Calculations on interstitial Au in diamond cubic Si (Fd-3m) (charge 0, spin 1/2, about Td symmetry, nucleus: Si with 4 Si at 2.35 to 2.36 Å, 9.74 Å from the atom with the most spin, mean of 12 alike) with DD-PBE0 on HSE06 geometries (remark: this charge is never the stable one; probably depends on the cell's size) yield a net spin on the atom (in its Voronoi cell) of 0.005 electrons.